Simulation summary

Pd₅Pt₂Co (I4/mmm), moments aligned ferromagnetically; WC; theoretical band gap: 0.00 eV
Cu6InSn2 (C2/m), on the lattice of Au6InSn2; PBEsol; theoretical band gap: 0.00 eV
RhRuZrMg (F4̄3m); HSE06; theoretical band gap: 0.00 eV
Nb₂ZrSi₃Ge₃ (C2); r2SCAN; theoretical band gap: 0.00 eV
Ru₅Mo (Cmmm), under 6 GPa pressure; HSE06; theoretical band gap: 0.00 eV
GaAlZnCu₄Mn (P4/mmm); r2SCAN; theoretical band gap: 0.00 eV
Ga₇P₂N₄Sb (R3m); HSE06; theoretical band gap: 0.00 eV
AuCuBr6 (R-3); HSE06; theoretical band gap: 0.33 eV